Simulation summary

[GGA-PBEsol] hexagonal InZr₄C₂S (P6̄m2, no. 187), neutral S-on-C antisite, periodic cell with 32 atoms: electronic density of states near the Fermi level (within about 0.4 eV) = 0.279 states/eV per atom